Computed values

With r2SCAN+rVV10 shifted to the HSE06 gap, we obtain for Gd6NiCl10 in P-1 a calculated absorption threshold measured from the band-gap energy of 0.15 eV, a direct absorption onset at α = 10 μm⁻¹ of 1.21 eV, a direct absorption coefficient at 589 nm of 12 per μm and a limiting efficiency of a 0.5-micrometre-thick solar cell based on the direct absorption spectrum of 25.3 %. With r2SCAN shifted to the HSE06 gap, we obtain for Ba(O2)3 in C2/c a calculated absorption threshold measured from the band-gap energy of 0.09 eV, a direct absorption onset at α = 10 μm⁻¹ of 1.50 eV, a direct absorption coefficient at 589 nm of 36 per μm and a limiting efficiency of a 0.5-micrometre-thick solar cell based on the direct absorption spectrum of 28.1 %. Calculations on Pd5Sn in Cmme with r2SCAN yield a calculated Eg^SOC of 0.00 eV. Calculations on VMn2CoIr2Ga2 in P-4m2 with r2SCAN yield a n(V 3d) per atom summed over filled states of 3.9, a band center ε_3d − EF of occupied V states of -1.52 eV, a n(Mn 3d) per atom summed over filled states of 5.6, a band center ε_3d − EF of occupied Mn states of -2.39 eV, a n(Co 3d) per atom summed over filled states of 7.9 and a band center ε_3d − EF of occupied Co states of -1.71 eV. With r2SCAN, we obtain for Na2CePrS4 in P2/m an energy separation to the next valence band of the same spin of 1.91 eV and a magnitude of the VBM offset between spin channels of 1.96 eV. With r2SCAN, we obtain for La2PtCu in Pmc21 a Drude plasma frequency of 3.09 eV, a root-mean-square Fermi velocity of 3.29 ×10⁵ m/s, a ρ·λ of 18.8 ×10⁻¹⁶ Ω m², a plasma frequency along the direction where it is lowest of 2.97 eV, an ωp,max of 3.19 eV and a resistivity–mean free path product along the best axis of 18.1 ×10⁻¹⁶ Ω m². Calculations on ErRh2Ge2 in I4/mmm with r2SCAN (remark: metallic, and in good metals electrons carry most of the heat) yield a bulk-to-shear modulus ratio of 2.16, a vl of 4.92 km/s, a S-wave velocity VS of 2.63 km/s, a mean acoustic wave velocity of 2.94 km/s, a Debye temperature TD of 340 K and a κL,min of 0.85 W/m·K. With r2SCAN, we obtain for CaLaRh4 in F-43m (remark: metallic, and in good metals electrons carry most of the heat) a bulk-to-shear modulus ratio of 2.89, a vl of 4.78 km/s, a S-wave velocity VS of 2.33 km/s, a mean acoustic wave velocity of 2.61 km/s, a Debye temperature TD of 296 K and a κL,min of 0.76 W/m·K.